At the r2SCAN level, the (102) facet of BaYFe₂O₅ [No. 51] shows a surface formation energy of 0.95 J/m2.
According to r2SCAN, the (110) surface of MgB2O4 [C2/c] has a surface formation energy of 0.70 J/m2.